Within r²SCAN, YBiIrO6 (P-31c, #163) is found to have a bismuth electric field gradient (Vzz) of -4.26 ×10²¹ V/m², a magnitude of the Bi quadrupole coupling constant of 43.5 MHz and a highest ν_NQR(Bi) of 7.24 MHz. V4CoIr5 (P4/mmm) was studied in r²SCAN with spin–orbit coupling, where its Co orbital moment for magnetization along the c axis equals 0.070 μ_B. Within r²SCAN with spin–orbit coupling, Ni5PtAl2 (Pbam, #55) is found to have a MCA constant of 0.096 MJ/m³ and a magnetocrystalline anisotropy (MCA) of 0.011 meV per magnetic atom. Within r²SCAN, the 189Os Mössbauer spectrum of Ba2AmOsO6 (Fm-3m) is found to have an Os quadrupole coupling constant of 5.01 mm/s, an osmium electric field gradient (Vzz) of 7.03 ×10²¹ V/m² and an asymmetry parameter of the electric field gradient at Os of 0.00.